Calculated properties

Within r²SCAN, LaPt2As2 in I4/mmm is found to have an electrons per atom (filled shells, As 4s) of 1.6, a band centre from the Fermi level (filled shells, As 4s) of -11.62 eV, an electrons per atom (filled shells, As 4p) of 3.4 and a band centre from the Fermi level (filled shells, As 4p) of -4.41 eV.